Simulation summary

According to ωB97M-V//r²SCAN+rVV10, the reaction Hf(NMe2)4 → HfC8H24N4(H)* (in which the surface's O-H bond parts, with what it took from the surface in brackets; Hf(NMe2)4 = tetrakis(dimethylamido)hafnium) at a full inhibitor layer of imidazole (bound by imidazole + OH* → C3H3N2* + H2O; 3.3 per nm²), less one molecule per cell, on amorphous HfO2 with 6.7 OH per nm² (1.19 nm² cell) (remark: not checked against measurements; one patch of a glass that a learned potential made) has an energy of the adsorbed products relative to the separated reactants of -2.24 eV.